Compound, Symmetry, Theory, Imaginary part of the film's refractive index at 248 nm, Index of refraction of the film at 248 nm
PdTeI, P42/mmc, "r²SCAN+rVV10, with independent particles", 0.79, 1.63
FeCo4Ga, "C2/m, No. 12", "r²SCAN, with independent particles", 1.93, 1.45
Cu3MgFe2O8, C2/m, "r²SCAN+U, with independent particles", 1.18, 1.67
Ba2PdO3, Immm, "r²SCAN+rVV10 with the gap of HSE06, with independent particles", 0.54, 2.40